DFT results

Zn8S3Se3Te2 in P3m1, neutral Zn vacancy (V_{Zn}) (site 4 of 8), 48-atom cell by LDA => calculated widest gap near the Fermi level 0.355 eV, calculated gap between filled and empty levels 0.000 eV